| Crystal | Space group | Case | Method | Remark | Fermi contact hyperfine constant of ⁷⁵As [MHz] | b(⁷⁵As) (anisotropic hf term, A∥ = a + 2b) [MHz] |
|---|---|---|---|---|---|---|
| zinc-blende GaAs | F-43m | Ga on As's site next to Si on As's site, charge 0, spin 1/2, about C1 symmetry, nucleus: As with 4 Ga at 2.45 to 2.47 Å, 4.04 Å from the atom with the most spin | DD-PBE0 on HSE06 geometries | sensitive to the k-mesh; the isotropic part lacks core polarization | 25.4 | 22.1 |